Crystal & Symmetry & Theory & Remark & Mixing energy relative to Bi$_{2}$O$_{3}$ and Bi$_{2}$S$_{3}$ in the P31c structure [meV atom⁻¹] \\
\hline
Bi$_{4}$S$_{3}$O$_{3}$ & Cc & PBEsol & doubtful: the cell and its end members may not have kept one structure & 45.64 \\